monoclinic ordered AlAs$_{0.75}$Sb$_{0.25}$ (space group Pm) by DFT (PBEsol) → hole mass (harmonic mean over directions) 0.256 m_e
cubic HfMn$_4$In (space group F$\bar{4}$3m), tantalum-on-hafnium substitution, substitution level 1/4 by r²SCAN+rVV10 → substitution energy 0.80 eV
GdAlO$_3$ perovskite (space group Pnma), (100) slab, slab thickness = 5.3 Å by DFT (r2SCAN) → ionization potential 5.79 eV
orthorhombic Na$_3$Sr$_2$CaSb$_2$Bi (space group Amm2) by HISS → theoretical smallest direct gap 1.545 eV, hole mass (harmonic mean over directions) 0.321 m_e
AcZnPO (space group P4/nmm) by DFT (r2SCAN) → volume 19.4 Å³ per atom
orthorhombic RhPtGe$_2$ (space group Pmn2$_1$), (010) slab, slab thickness = 5.5 Å by DFT (r2SCAN) → surface energy 1.91 J/m²
monoclinic In$_2$Ga$_2$BAs$_5$ (space group Cm) by hybrid DFT (HSE06) → energy of formation -0.22 eV per atom
FeCo3N4 (space group P-43m) by DFT (r2SCAN) → density 6.394 g/cm³, mean distance to the nearest neighbour 1.814 Å, lattice constant a 4.217 Å, mean distance from Co to its 4 nearest neighbours 1.834 Å, mean distance from Fe to its 4 nearest neighbours 1.802 Å
monoclinic ordered Ga$_2$Se$_{0.5}$S$_{0.5}$Te$_2$ (space group Cm) by PET-OMat-S (machine-learned potential) → energy of formation -0.41 eV per atom
In2Ga3As4Sb (space group I-4m2), neutral As interstitial, 30-atom cell by hybrid DFT (HSE06) → theoretical gap between filled and empty levels 0.000 eV
rhombohedral AuCrTe$_2$ (space group R$\bar{3}$m), (11$\bar{2}$0) slab, slab thickness = 3.9 Å by DFT (PBEsol) → surface energy 0.42 J/m²
HfSeTe (space group P-3m1) by r²SCAN+D3(BJ) → lattice constant a 3.858 Å, lattice constant c 13.00 Å, density 7.631 g/cm³, mean distance to the nearest neighbour 2.734 Å, mean spacing of the layers 6.500 Å
orthorhombic Sc$_5$Co$_2$Te (space group Fmmm), neutral tellurium-on-cobalt antisite defect, 32 atoms per supercell by SCAN → density of states within about 0.4 eV of the Fermi level 0.845 states/eV per atom
cubic perovskite SrFeO$_3$ (space group Pm$\bar{3}$m), phosphorus-on-oxygen substitution, substitution level 1/24 by DFT (r2SCAN) (remark: doubtful) → substitution energy 2.50 eV
orthorhombic Ta$_2$Ru$_3$Pd$_3$ (space group Pmmm), platinum-on-palladium substitution (next to 2 Pd, 6 Ru and 4 Ta), substitution level 1/12 by DFT (PBEsol) → substitution energy -0.66 eV
Sc3Ir2Co (space group Cmmm), (010) surface, 20.1 Å film by DFT (r2SCAN) → net moment 0.12 μB per atom
orthorhombic TaAlB (space group Cmcm), (001) slab, slab thickness = 7.7 Å by PET-OMAD-S (machine-learned potential) → surface energy 2.76 J/m²
trigonal TaWMo$_2$N$_4$ (space group P$\bar{3}$m1) by DFT (LDA) → density of states within about 0.4 eV of the Fermi level 0.373 states/eV per atom
monoclinic Hf$_4$GaN$_2$ (space group P2$_1$/m), neutral vacant hafnium site (3-fold site), 28-atom cell, μ$_i$ = μ$_i$(pure element) by DFT (PBEsol) (remark: doubtful: it relaxed to a cell whose proportions differ from the given one's by over 8%) → defect formation energy 2.46 eV
PdSeS (space group P3m1), sheet, 1 layer by r²SCAN+D3(BJ) (remark: doubtful) → ionization potential 5.72 eV
tetragonal NaLaTiO$_4$ (space group P4/nmm), (100) slab, slab thickness = 9.4 Å by AM05 (remark: doubtful: it includes the strain energy of another functional's geometry) → surface energy 0.91 J/m²
Pu2Pt2In (space group P4/mbm), (100) surface, 3.8 Å film by r²SCAN+SOC (remark: not the ground state) → theoretical band gap 0.00 eV
tetragonal TbAgTe$_2$ (space group P$\bar{4}$2$_1$m), (100) slab, slab thickness = 6.9 Å by DFT (LDA) (remark: not the ground state; doubtful: it includes the strain energy of another functional's geometry) → surface energy 0.54 J/m²
tetragonal ordered PbS$_{0.2}$Se$_{0.8}$ (space group I4/m), (110) slab, slab thickness = 13.6 Å by N12 → electron affinity 3.35 eV